4H-carborundum (P6₃mc, No. 186)
functional: PBE0@PBE
calculated electronic band gap: 3.83 eV
measured: band gap = 3.26 eV (4H, 300 K)

ordered Ge₁.₅Si₁.₅N₄ (C2, No. 5), -3% (100) biaxial strain, out-of-plane dimension fixed
functional: HSE06@PBE
calculated electronic band gap: 4.98 eV

α-SnS (Pnma)
functional: TPSS
remark: doubtful: the k-points may have missed a band edge, or a crossing of bands
calculated electronic band gap: 0.96 eV
measured: band gap = 1.1 eV

sodium aluminum bromide (Cmmm, No. 65)
functional: DFT-LDA
calculated electronic band gap: 1.87 eV

GaBSb₂ (P3m1, No. 156), at the lattice parameters of InBSb₂
functional: revPBE
calculated electronic band gap: 0.00 eV

ZnAg₂Sn (Fm3̄m, No. 225)
functional: MS2
calculated electronic band gap: 0.00 eV

SnSiO4 (P21/c), -1.2% biaxial strain in the (001) plane
functional: revPBE+D3
calculated electronic band gap: 2.17 eV

dicobalt silicide (Pnnm, No. 58), at the lattice parameters of Pd₂Si
functional: DFT (PBEsol)
calculated electronic band gap: 0.00 eV
measured: unstrained Co2Si (Pnma): band gap = 0 eV (metallic, no gap)

InGaS2, sheet, +1% biaxial strain in its plane
functional: HSEsol
calculated electronic band gap: 2.44 eV

SnSi₂O₆ (C2, No. 5), uniaxial ε_[100] = +3%, ε⊥ = 0
functional: DFT (PBEsol)
calculated electronic band gap: 3.29 eV

Na4ZrCO6 (C2), +3% biaxial strain in the (010) plane
functional: DFT-LDA
calculated electronic band gap: 3.37 eV

Ge₂As₂Te₅ (P3̄m1, No. 164), [112̄0] axis strained uniaxially by +1%
functional: PBE0@PBE
remark: doubtful: the k-points may have missed a band edge, or a crossing of bands
calculated electronic band gap: 1.02 eV

Ti₂Nb₃MoN₆ (Cm, No. 8)
functional: r2SCAN meta-GGA
calculated electronic band gap: 0.00 eV

CdZrCSe (P3m1, No. 156), [0001] axis strained uniaxially by -1%
functional: r2SCAN meta-GGA
calculated electronic band gap: 1.10 eV

Cd₂AsCl (R3m, No. 160), under biaxial strain of +2.4% in the (0001) plane
functional: WC
calculated electronic band gap: 0.00 eV

Cd₂BiAsS₆ (P312, No. 149)
functional: DFT-LDA
calculated electronic band gap: 0.23 eV

LaBiS₃ (P3m1, No. 156)
functional: HSE06@PBE
calculated electronic band gap: 2.28 eV

ordered Ge₀.₅Si₀.₅O₂ (Cmmm, No. 65), under biaxial strain of +1% in the (100) plane
functional: HSE06@PBE
calculated electronic band gap: 4.33 eV

CrAu₄ (I4/m, No. 87), magnetic moments reversed on every other (101) plane
functional: DFT (PBE)
calculated electronic band gap: 0.00 eV

B1 scandium(III) nitride
functional: vdW-DF2
calculated electronic band gap: 0.16 eV
measured: band gap = 0.9 eV

PbTiO₄ (Cmmm, No. 65), under biaxial strain of +1.2% in the (001) plane
functional: HSE06 hybrid DFT
calculated electronic band gap: 2.33 eV

TaCuS₂ (P6₃mc, No. 186), under biaxial strain of -3% in the (0001) plane
functional: DFT (PBE)
calculated electronic band gap: 0.00 eV

orthorhombic silicon(IV) selenide, under biaxial strain of +3% in the (100) plane
functional: rev-vdW-DF2
calculated electronic band gap: 1.46 eV
measured: unstrained SiSe2 (phase not stated): band gap = 2.4 eV

Y₄N₃F₃ (P2/m, No. 10)
functional: PBE0@PBE
calculated electronic band gap: 2.73 eV